Computed values

We ran DFT-r2SCAN on La2MnAl [Fm-3m, #225] and found that its E_f is -0.1 eV per atom.
When Ba2Hg3O4I2 [C2/m] is calculated with DFT-r2SCAN, the E_f is -1.4 eV per atom.